Calculated properties

- Ba2Zn3Si [P-6m2]: DFT (PBEsol) resistivity times mean free path, ρλ (in the basal plane) 16.29 10⁻¹⁶ Ω m², Poisson's ratio (Hill average) 0.340, longitudinal speed of sound in a polycrystal 3.398 km/s, transverse speed of sound in a polycrystal 1.673 km/s, elastic Debye temperature 187.6 K
- AuNCO [Cmcm]: HSE06+D3(BJ) mean electron effective mass 0.37 m_e